{"compound": "α-zinc pyrovanadate", "method": "r2SCAN, quasi-harmonic to first order", "c-axis CTE at room temperature (r2SCAN) [ppm/K]": 1.7}
{"compound": "SrZn2O3", "space_group": "Cmc21", "method": "r2SCAN, quasi-harmonic to first order", "c-axis CTE at room temperature (r2SCAN) [ppm/K]": 15.6}